Relaxed structures from a DFT study of the reaction O-GaMe2* + H2O → O-GaMe(OH)* + CH4 (co-reactant's ligand exchange; following O-H* + GaMe3 → O-GaMe2* + CH4; the grafted Ga is bonded to one O and one OH of the surface) on hydroxylated monoclinic HfO2(-111), with 2.3 terminal OH and 2.3 bridging OH per nm²

They can include metastable forms, forms that only their symmetry keeps from distorting, and reference structures, such as a clean host or a free molecule. Many lattices were held, and may come from another functional. Learned potentials proposed many of the starting structures, and made any amorphous part.

A slab (1 C, 1 Ga, 15 H, 36 Hf and 79 O atoms), relaxed in r2SCAN+rVV10 with the first 45 atoms held:
132
Lattice="11.8704 0 0 -4.9449 11.0328 0 0 0 27.5" pbc="T T F"
H 5.751 0.775 6.004
H 0.148 4.439 6
H 6.411 8.122 6.001
O 6.536 0.742 6.556
O 0.933 4.409 6.553
O 7.196 8.091 6.554
H 7.313 2.317 6.789
H 1.708 5.995 6.787
H -3.897 9.674 6.787
O 7.827 3.063 7.194
O 2.221 6.74 7.193
O -3.384 10.418 7.194
O 10.59 0.437 7.717
O 4.985 4.115 7.717
O -0.62 7.793 7.717
O 4.18 0.523 7.891
O -1.425 4.201 7.891
O 4.84 7.878 7.891
O 1.743 1.992 8.309
Hf 9.5 2.307 8.263
O 8.008 5.67 8.308
Hf 3.895 5.984 8.263
O 2.403 9.348 8.307
Hf -1.71 9.662 8.263
Hf 6.26 0.164 8.485
O 8.253 0.694 8.528
Hf 3.756 2.563 8.468
Hf 0.655 3.841 8.484
O 2.648 4.372 8.528
Hf -1.849 6.241 8.467
Hf 6.92 7.519 8.484
O -2.957 8.05 8.527
Hf 4.416 9.918 8.467
Hf 0.508 0.409 8.787
Hf 6.774 4.087 8.787
Hf 1.168 7.764 8.787
O 5.817 2.116 9.188
O 0.213 5.793 9.187
O 6.478 9.47 9.187
O -0.556 2.245 9.378
O 5.71 5.923 9.378
O 0.104 9.6 9.378
O 8.502 3.201 9.728
O 2.897 6.879 9.728
O -2.708 10.556 9.728
O 3.697 2.757 10.434
O -1.91 6.442 10.433
O 4.365 10.12 10.434
O 6.611 0.162 10.789
O 1.001 3.823 10.783
O 7.272 7.507 10.785
O 0.205 0.296 10.936
O 6.472 3.97 10.938
O 0.862 7.655 10.94
Hf 5.486 1.976 11.29
Hf -0.115 5.659 11.29
Hf 6.157 9.334 11.293
Hf -0.275 2.273 11.543
Hf 5.995 5.955 11.541
O 4.223 0.414 11.613
O -1.383 4.088 11.618
O 4.889 7.767 11.618
Hf 0.39 9.639 11.576
O 9.612 1.682 11.668
Hf 8.513 3.498 11.745
O 4.018 5.358 11.666
Hf 2.904 7.176 11.748
O -1.586 9.038 11.687
Hf -2.692 10.851 11.76
Hf 8.36 0.106 11.979
Hf 2.751 3.798 11.972
Hf -2.851 7.472 11.984
O 8.03 5.472 12.348
O 2.438 9.157 12.328
O 1.757 1.793 12.355
O 7.227 1.95 12.533
O 1.629 5.631 12.489
O -3.967 9.312 12.508
O 4.549 3.004 12.837
O -1.068 6.677 12.834
O 5.214 10.365 12.838
O -0.314 2.501 13.58
O 5.977 6.192 13.573
O 0.39 9.904 13.599
O 8.789 3.52 13.909
O 3.199 7.193 13.908
O -2.398 10.897 13.963
O 2.41 3.67 14.05
O -3.196 7.323 14.076
O 3.101 11.018 14.077
Hf 1.456 1.686 14.504
Hf 7.726 5.364 14.504
Hf 2.113 9.03 14.495
Hf 7.571 1.933 14.737
O -0.025 5.048 14.721
O 6.254 8.744 14.71
O 5.591 1.402 14.807
Hf 4.478 3.231 14.795
Hf 1.973 5.6 14.779
Hf -1.121 6.879 14.799
Hf -3.616 9.284 14.791
Hf 5.153 10.554 14.802
O 0.227 0.093 15.011
Hf -1.275 3.466 15.036
O 6.509 3.768 15.012
Hf 4.999 7.151 15.025
O 0.891 7.411 14.958
Hf -0.606 10.82 15.171
O 4.044 5.246 15.405
O -1.563 8.884 15.383
O 9.59 1.58 15.457
O 3.224 1.75 15.56
O -2.353 5.327 15.571
O 3.941 9.008 15.567
O 1.171 9.943 16.032
O 0.394 2.714 16.097
O 6.677 6.398 16.091
H 0.915 3.473 16.484
H 7.193 7.155 16.485
O 1.683 4.999 16.713
O 7.948 8.704 16.722
O 7.303 1.427 16.846
H 2.489 4.953 17.235
O 4.453 0.202 17.324
H 8.175 1.478 17.259
H -3.125 8.673 17.262
H 3.994 1.019 17.547
Ga 1.387 10.941 17.552
H 3.061 9.925 19.152
C 2.085 10.4 19.273
H 1.408 9.685 19.741
H 7.142 0.227 19.936

A slab (1 C, 1 Ga, 15 H, 36 Hf and 79 O atoms), relaxed in r2SCAN+rVV10 with the first 45 atoms held:
132
Lattice="11.8704 0 0 -4.9449 11.0328 0 0 0 27.5" pbc="T T F"
H 5.751 0.775 6.004
H 0.148 4.439 6
H 6.411 8.122 6.001
O 6.536 0.742 6.556
O 0.933 4.409 6.553
O 7.196 8.091 6.554
H 7.313 2.317 6.789
H 1.708 5.995 6.787
H -3.897 9.674 6.787
O 7.827 3.063 7.194
O 2.221 6.74 7.193
O -3.384 10.418 7.194
O 10.59 0.437 7.717
O 4.985 4.115 7.717
O -0.62 7.793 7.717
O 4.18 0.523 7.891
O -1.425 4.201 7.891
O 4.84 7.878 7.891
O 1.743 1.992 8.309
Hf 9.5 2.307 8.263
O 8.008 5.67 8.308
Hf 3.895 5.984 8.263
O 2.403 9.348 8.307
Hf -1.71 9.662 8.263
Hf 6.26 0.164 8.485
O 8.253 0.694 8.528
Hf 3.756 2.563 8.468
Hf 0.655 3.841 8.484
O 2.648 4.372 8.528
Hf -1.849 6.241 8.467
Hf 6.92 7.519 8.484
O -2.957 8.05 8.527
Hf 4.416 9.918 8.467
Hf 0.508 0.409 8.787
Hf 6.774 4.087 8.787
Hf 1.168 7.764 8.787
O 5.817 2.116 9.188
O 0.213 5.793 9.187
O 6.478 9.47 9.187
O -0.556 2.245 9.378
O 5.71 5.923 9.378
O 0.104 9.6 9.378
O 8.502 3.201 9.728
O 2.897 6.879 9.728
O -2.708 10.556 9.728
O 3.697 2.758 10.434
O -1.91 6.441 10.433
O 4.365 10.12 10.434
O 6.611 0.162 10.789
O 1.001 3.823 10.783
O 7.273 7.507 10.785
O 0.205 0.297 10.936
O 6.472 3.97 10.938
O 0.862 7.655 10.94
Hf 5.486 1.977 11.291
Hf -0.115 5.659 11.29
Hf 6.157 9.334 11.293
Hf -0.274 2.273 11.543
Hf 5.995 5.955 11.541
O 4.222 0.414 11.613
O -1.382 4.088 11.618
O 4.89 7.767 11.618
Hf 0.39 9.639 11.576
O 9.612 1.682 11.668
Hf 8.513 3.498 11.745
O 4.018 5.358 11.666
Hf 2.905 7.176 11.747
O -1.586 9.039 11.687
Hf -2.692 10.851 11.76
Hf 8.359 0.107 11.978
Hf 2.751 3.798 11.973
Hf -2.851 7.472 11.983
O 8.03 5.471 12.349
O 2.438 9.157 12.327
O 1.757 1.793 12.355
O 7.227 1.95 12.534
O 1.629 5.631 12.489
O -3.967 9.312 12.508
O 4.549 3.004 12.838
O -1.067 6.677 12.834
O 5.214 10.366 12.837
O -0.314 2.501 13.58
O 5.977 6.191 13.573
O 0.389 9.904 13.598
O 8.788 3.52 13.909
O 3.199 7.192 13.908
O -2.398 10.897 13.963
O 2.41 3.67 14.051
O -3.196 7.323 14.075
O 3.101 11.018 14.078
Hf 1.456 1.686 14.504
Hf 7.726 5.364 14.504
Hf 2.114 9.03 14.494
Hf 7.57 1.932 14.739
O -0.025 5.048 14.722
O 6.254 8.743 14.708
O 5.591 1.402 14.808
Hf 4.478 3.232 14.796
Hf 1.972 5.601 14.78
Hf -1.122 6.879 14.798
Hf -3.616 9.284 14.79
Hf 5.154 10.554 14.801
O 0.228 0.093 15.011
Hf -1.275 3.466 15.036
O 6.509 3.767 15.014
Hf 4.999 7.15 15.025
O 0.891 7.411 14.958
Hf -0.607 10.819 15.169
O 4.044 5.246 15.406
O -1.565 8.884 15.383
O 9.59 1.58 15.459
O 3.224 1.751 15.561
O -2.353 5.327 15.57
O 3.941 9.008 15.566
O 1.17 9.942 16.029
O 0.395 2.715 16.098
O 6.677 6.399 16.09
H 0.915 3.473 16.485
H 7.193 7.156 16.483
O 1.683 5.006 16.715
O 7.946 8.702 16.721
O 7.302 1.422 16.85
H 2.489 4.961 17.237
O 4.45 0.201 17.324
H 8.175 1.471 17.263
H -3.129 8.67 17.26
H 3.992 1.018 17.545
Ga 1.384 10.937 17.552
H 3.145 10.233 19.239
C 2.062 10.369 19.271
H 1.603 9.417 19.544
H 6.77 0.07 20.044

A slab (1 C, 1 Ga, 15 H, 36 Hf and 79 O atoms), relaxed in r2SCAN+rVV10 with the first 45 atoms held:
132
Lattice="11.8704 0 0 -4.9449 11.0328 0 0 0 27.5" pbc="T T F"
H 5.751 0.775 6.004
H 0.148 4.439 6
H 6.411 8.122 6.001
O 6.536 0.742 6.556
O 0.933 4.409 6.553
O 7.196 8.091 6.554
H 7.313 2.317 6.789
H 1.708 5.995 6.787
H -3.897 9.674 6.787
O 7.827 3.063 7.194
O 2.221 6.74 7.193
O -3.384 10.418 7.194
O 10.59 0.437 7.717
O 4.985 4.115 7.717
O -0.62 7.793 7.717
O 4.18 0.523 7.891
O -1.425 4.201 7.891
O 4.84 7.878 7.891
O 1.743 1.992 8.309
Hf 9.5 2.307 8.263
O 8.008 5.67 8.308
Hf 3.895 5.984 8.263
O 2.403 9.348 8.307
Hf -1.71 9.662 8.263
Hf 6.26 0.164 8.485
O 8.253 0.694 8.528
Hf 3.756 2.563 8.468
Hf 0.655 3.841 8.484
O 2.648 4.372 8.528
Hf -1.849 6.241 8.467
Hf 6.92 7.519 8.484
O -2.957 8.05 8.527
Hf 4.416 9.918 8.467
Hf 0.508 0.409 8.787
Hf 6.774 4.087 8.787
Hf 1.168 7.764 8.787
O 5.817 2.116 9.188
O 0.213 5.793 9.187
O 6.478 9.47 9.187
O -0.556 2.245 9.378
O 5.71 5.923 9.378
O 0.104 9.6 9.378
O 8.502 3.201 9.728
O 2.897 6.879 9.728
O -2.708 10.556 9.728
O 3.697 2.758 10.434
O -1.91 6.442 10.433
O 4.365 10.121 10.434
O 6.611 0.162 10.789
O 1.001 3.823 10.783
O 7.273 7.507 10.785
O 0.206 0.297 10.936
O 6.472 3.971 10.938
O 0.862 7.655 10.941
Hf 5.487 1.977 11.29
Hf -0.115 5.659 11.29
Hf 6.157 9.334 11.293
Hf -0.274 2.273 11.543
Hf 5.995 5.955 11.541
O 4.222 0.414 11.612
O -1.382 4.088 11.617
O 4.889 7.767 11.617
Hf 0.39 9.639 11.576
O 9.612 1.683 11.669
Hf 8.513 3.499 11.745
O 4.019 5.358 11.667
Hf 2.905 7.176 11.747
O -1.586 9.039 11.688
Hf -2.691 10.851 11.76
Hf 8.36 0.107 11.978
Hf 2.751 3.798 11.973
Hf -2.851 7.472 11.984
O 8.03 5.472 12.349
O 2.438 9.157 12.327
O 1.757 1.793 12.354
O 7.228 1.951 12.533
O 1.629 5.631 12.489
O -3.967 9.312 12.508
O 4.549 3.004 12.838
O -1.068 6.677 12.834
O 5.214 10.365 12.838
O -0.313 2.502 13.58
O 5.978 6.193 13.573
O 0.39 9.906 13.598
O 8.789 3.521 13.909
O 3.2 7.194 13.908
O -2.398 10.897 13.963
O 2.411 3.67 14.051
O -3.195 7.324 14.076
O 3.101 11.018 14.077
Hf 1.457 1.686 14.503
Hf 7.727 5.365 14.504
Hf 2.114 9.031 14.493
Hf 7.57 1.934 14.736
O -0.025 5.048 14.721
O 6.255 8.745 14.711
O 5.592 1.403 14.807
Hf 4.478 3.232 14.796
Hf 1.972 5.601 14.779
Hf -1.121 6.88 14.798
Hf -3.615 9.285 14.791
Hf 5.154 10.555 14.802
O 0.228 0.094 15.011
Hf -1.274 3.466 15.035
O 6.509 3.769 15.012
Hf 4.999 7.151 15.026
O 0.891 7.412 14.957
Hf -0.605 10.82 15.171
O 4.045 5.247 15.405
O -1.563 8.885 15.383
O 9.591 1.581 15.457
O 3.225 1.751 15.561
O -2.353 5.327 15.571
O 3.941 9.009 15.567
O 1.172 9.943 16.03
O 0.395 2.715 16.097
O 6.678 6.399 16.09
H 0.916 3.474 16.485
H 7.194 7.156 16.484
O 1.682 5.003 16.713
O 7.95 8.704 16.722
O 7.305 1.43 16.846
H 2.486 4.958 17.238
O 4.458 0.204 17.325
H 8.179 1.479 17.256
H -3.123 8.672 17.259
H 3.998 1.018 17.554
Ga 1.393 10.942 17.55
H 3.124 10.037 19.156
C 2.097 10.393 19.266
H 1.492 9.582 19.674
H 7.035 0.191 19.974
